Computed values

DFT-r2SCAN gives C on N's site next to a vacancy of N in wurtzite GaN (P63mc) an E$_{bind}$ for (C$_{\mathrm{N}}$-V$_{\mathrm{N}}$)$^{2+}$ formed from C$_{\mathrm{N}}^{0}$ + V$_{\mathrm{N}}^{2+}$ (energy released on pairing) of 1.02 eV and an E$_{bind}$ for (C$_{\mathrm{N}}$-V$_{\mathrm{N}}$)$^{0}$ formed from C$_{\mathrm{N}}^{-}$ + V$_{\mathrm{N}}^{+}$ (energy released on pairing) of 0.63 eV.